Calculated properties

crystal, case, functional, remark, result
OH-terminated amorphous SiO2 (4.1 OH nm⁻²), "reaction C8H11O2Si* + H* → C6H6 + C2H6O2Si* at a full inhibitor layer of trimethoxy(phenyl)silane (bound by SiPh(OMe)3 + H* → SiC8H11O2* + CH4O; 2.1 per nm²), supercell area of 1.45 nm²", transition-state theory on optB88-vdW//r²SCAN+rVV10, r2SCAN+rVV10 missed its lab check on layers' densities and losses; one patch of a glass that a learned potential made; the slab has a lower form, "log10 of the net rate per site in s⁻¹ at 150 °C, ignoring competing reactions -7.3; log10 of the net rate per site in s⁻¹ at 250 °C, ignoring competing reactions -3.5; log10 of the net rate per site in s⁻¹ at 350 °C, ignoring competing reactions -0.9; log10 of the net rate per site in s⁻¹ at 450 °C, ignoring competing reactions 0.9"
a-Si3N4 surface bearing 4.3 NH2 groups and 4.3 NH groups per nm², "reaction N-H* + Ru(C6H6)(chd) → N-Ru(C6H6)(chd·H)* (Ru(C6H6)(chd) = (benzene)(1,3-cyclohexadiene)ruthenium) at a full inhibitor layer of acetic acid (bound by AcOH + NH2* → C2H3O2* + NH3; 4.3 per nm²), less one molecule per cell,, lateral cell area 1.16 nm², under 10 Pa of gas", transition-state theory on rev-vdW-DF2//r²SCAN+rVV10, "not checked against measurements; a spectator ligand has slipped on or left its metal; its edge-sharing tetrahedra may be unusually reactive; one patch of a glass that a learned potential made; the product can fall back, so it assumes a further step that takes 1 s; the slab has a lower form; with estimated vibrations", "log10 of the net rate per site in s⁻¹ at 150 °C, ignoring competing reactions -22.5; log10 of the net rate per site in s⁻¹ at 250 °C, ignoring competing reactions -21.1; log10 of the net rate per site in s⁻¹ at 350 °C, ignoring competing reactions -20.2"